Calculated properties

formula, case, method, result
gaseous V(NEtMe)⁺, "quartet, rearranged, cation of: (ethylmethylamido)vanadium", ωB97X-D3(BJ), r(V-N) 1.811 Å
gaseous V(NEtMe), name: (ethylmethylamido)vanadium, ωB97X-D3(BJ), r(V-N) 1.873 Å
gaseous V(NEtMe)3⁻, "quartet, anion of: tris(ethylmethylamido)vanadium", ωB97X-D3(BJ), distance from the vanadium centre to a ligand nitrogen atom 1.987 Å; narrowest N–V–N angle 118 deg; widest N–V–N angle 121 deg
gaseous V(NtBu)Cl3, -, PBE0-D3(BJ), V-N bond length (central atom to ligand) 1.583 Å; V-Cl bond length (central atom to ligand) 2.152 Å; IAO charge on the central V 1.11 e; QTAIM atomic charge q(V) at the central atom 1.94 e
gaseous V(NtBu)F3, -, PBE0-D3(BJ), V-N bond length (central atom to ligand) 1.591 Å; V-F bond length (central atom to ligand) 1.736 Å; IAO charge on the central V 1.57 e; QTAIM atomic charge q(V) at the central atom 2.28 e